Simulation summary

| crystal | symmetry | case | functional | remark | result | expt. |
|---|---|---|---|---|---|---|
| tetragonal Hf2Ti2CN3 | P4mm, #99 | - | optB88-vdW | - | density of states within about 0.2 eV of the Fermi level 0.328 states/eV per atom | - |
| Hf2MnRh | P4/mmm | - | HSE | - | calculated band gap 0.00 eV | - |
| orthorhombic MgZn2Se3 | Cmc2_1, #36 | - | SevenNet-l3i5 (machine-learned potential) | - | shear modulus (Hill average) 17.97 GPa; Young's modulus (Hill average) 48.31 GPa; Poisson's ratio (Hill average) 0.344; longitudinal speed of sound in a polycrystal 4.162 km/s; transverse speed of sound in a polycrystal 2.028 km/s; elastic Debye temperature 232.5 K | - |
| triclinic AsF4 | P1, #1 | under 6 GPa pressure | rVV10 | - | longest distance from As to its first shell of neighbours 2.087 Å; change in volume -18.73 % | - |
| tetragonal RaAuSeF | P4/nmm, #129 | - | DFT-LDA | - | volume 21.7 Å³ per atom | - |
| trigonal KGaAsH | P3m1, #156 | - | r²SCAN | - | calculated band gap 1.49 eV | - |
| In6AlAs7 | I-4m2 | - | GGA-PBEsol | - | bulk modulus 58 GPa | - |
| MgP2O6 | P-31m | on the lattice of MgAs2O6 | HSE | without LO-TO splitting | top optical phonon 830 cm⁻¹ | - |
| tetragonal IrRhPt4Al6 | I4/mmm, #139 | - | PET-OMat-S (machine-learned potential) | - | energy of formation -0.97 eV per atom | - |
| orthorhombic Hg2Zn3S2Te3 | Imm2, #44 | - | GGA-PBEsol | - | energy of formation -0.36 eV per atom | - |
| hexagonal ScGaCO | P6_3mc, #186 | - | DD-PBE0 | - | calculated smallest direct gap 3.120 eV | - |
| B11 TiAg | - | strained +3.6% in shear between [100] and [001] | DFT-LDA | - | lowest optical phonon at the zone centre (negative if imaginary) 96.99 cm⁻¹ | - |
| tetragonal BaPdGaSi2 | I4mm, #107 | - | mBEEF | - | energy of formation -0.49 eV per atom | - |
| hexagonal Ca2NI | P6_3/mmc, #194 | under 0.5 GPa pressure | TPSS | - | calculated band gap 2.43 eV | - |
| rhombohedral PdAgO2 | R-3m, #166 | - | GGA-PBEsol | - | energy of formation -0.29 eV per atom | - |
| triclinic Hg3Sb2I2 | P-1, #2 | - | rVV10 | doubtful: it relaxed to a cell whose proportions differ from the given one's by over 8% | volume 37.3 Å³ per atom | - |
| chalcopyrite copper gallium disulfide | - | - | r²SCAN | - | elastic constant C44 54.08 GPa; highest zone-centre vibration of the computed cell 360.4 cm⁻¹; Poisson's ratio (Hill average) 0.305; longitudinal speed of sound in a polycrystal 5.587 km/s; transverse speed of sound in a polycrystal 2.958 km/s; elastic Debye temperature 371.5 K | Debye temperature 356 K (single crystal) |
| rhombohedral Cs2RbMg3H9 | R-3m, #166 | - | GGA-PBEsol | - | volume 15.6 Å³ per atom | - |
| cubic CdPtSn | F-43m, #216 | - | r²SCAN | - | volume 21.7 Å³ per atom | - |
| trigonal K6O2Se | P-31m, #162 | - | SevenNet-l3i5 (machine-learned potential) | - | energy of formation -1.06 eV per atom | - |
| hexagonal Mg3Sc3Pt2 | P-62m, #189 | - | PET-OMat-S (machine-learned potential) | - | lowest optical phonon at the zone centre (negative if imaginary) 81.43 cm⁻¹ | - |
| tetragonal ZrAuAg2 | I4/mmm, #139 | - | GGA-PBEsol | - | bulk modulus 143 GPa | - |
| HgP2 | I4122 | - | r²SCAN | - | density of states within about 0.2 eV of the Fermi level 0.062 states/eV per atom | - |
| tetragonal Cu3AuAl4 | P4/mmm, #123 | - | PET-OMat-S (machine-learned potential) | doubtful: it relaxed to a cell whose proportions differ from the given one's by over 8% | energy of formation -0.18 eV per atom | - |
| chalcopyrite silver gallium telluride | - | - | r²SCAN | - | lattice constant a 6.364 Å; lattice constant c 12.13 Å; density 5.852 g/cm³; mean distance to the nearest neighbour 2.679 Å | a = 6.301, c = 11.96 Å (chalcopyrite, 298 K), density 6.05 g/cm³ (chalcopyrite, X-ray) |
| rhombohedral Ba4N2HBr | R-3m, #166 | (0001)-plane biaxial strain: +0.75% | GGA-PBEsol | - | volume 25.8 Å³ per atom | - |
| rhombohedral Ca2In4SO7 | R3m, #160 | - | HSE | - | calculated band gap 2.68 eV | - |
| TiAu2Cu | P4/mmm | - | r²SCAN | - | lowest optical phonon at the zone centre (negative if imaginary) 78.65 cm⁻¹ | - |
| rhombohedral AuGeP | R3m, #160 | - | HSE | - | calculated band gap 1.39 eV | - |
| orthorhombic MgZnTh2N4 | Pmm2, #25 | - | HSE | - | volume 15.6 Å³ per atom | - |
| Ba2AlNbO6 | P4/mmm | - | GGA-PBEsol | - | elastic Debye temperature 586.4 K | - |
| InGa3O6 | R-3 | on the lattice of InAl3O6 | ωB97X | - | calculated band gap 9.77 eV | (In0.25Ga0.75)2O3 (alloy): band gap 4.55 eV (PLD film) |